formula	space group	case	method	result
MnSeO4·H2O	C2/c	temp. 300 K	r2SCAN+U	κL ∥ a (within one 100 nm grain) 2.5 W/(m K); lattice contribution to the thermal conductivity along b within one grain of size 100 nm 2.1 W/(m K); lattice thermal conductivity κL of an individual 100 nm crystallite along the c axis 2.2 W/(m K)
tribarium diarsenate	R-3m	W atom occupying an As lattice site, Δμ at the growth limit of lowest defect ΔHf	r2SCAN with HSE06 band edges	energy of defect formation with the Fermi level at the gap centre -0.22 eV